compound	symmetry	system	functional	remark	result
orthorhombic ordered Ca$_{0.5}$Ba$_{0.5}$TiO$_{3}$	Amm2	-	GGA-PBEsol	doubtful	effective mass of electrons 0.71 m0
Ge8SiC	Imm2	-2.4% biaxial strain in the (001) plane	PET-OMAD-S (machine-learned potential)	without LO-TO splitting	highest Γ-point phonon frequency 525 cm⁻¹